{"compound": "HfN in contact with AlN(0001)", "method": "r2SCAN", "interface energy per unit area [J/m2]": 0.75}
{"compound": "film of TeO₃(10-11) on Ba₂PCl(10-14)", "method": "r2SCAN+rVV10 with HSE06 band edges", "VBO (film relative to the substrate) [eV]": -3.22, "CBO (film relative to the substrate) [eV]": -1.89}
{"compound": "I4/mcm CuAl2(110) on Fm-3m HfO2(111)", "method": "r2SCAN+rVV10 with HSE06 band edges", "remark": "this method failed a lab check: a barrier's change between two metals on one substrate", "n-type Schottky barrier [eV]": 0.81, "p-type Schottky barrier [eV]": 4.62}
{"compound": "K in contact with GaP(110)", "method": "r2SCAN", "interface energy per unit area [J/m2]": 0.04}
{"compound": "Zr₂Cu in contact with InAlP₂(001)", "method": "r2SCAN with HSE06 band edges", "remark": "this method failed its lab check", "n-type Schottky barrier [eV]": 1.21, "p-type Schottky barrier [eV]": 1.02}
{"compound": "Sr(111) on SrO-ended SrTiO3(001) (cubic perovskite structure)", "method": "r2SCAN+rVV10 with HSE06 band edges", "n-type Schottky barrier [eV]": 0.14}
{"compound": "Cu(110)/CuInSe₂(110)", "method": "r2SCAN+rVV10 with HSE06 band edges", "remark": "this method failed a lab check: a barrier's change between two metals on one substrate", "n-type Schottky barrier [eV]": -0.07, "p-type Schottky barrier [eV]": 0.82}
{"compound": "Ni₃Sn₄(001) on AlInAs₂(100) [zincblende (110)]", "method": "r2SCAN+rVV10", "shortest interfacial contact distance [Å]": 2.42, "dipole potential step across the interface [eV]": -0.05}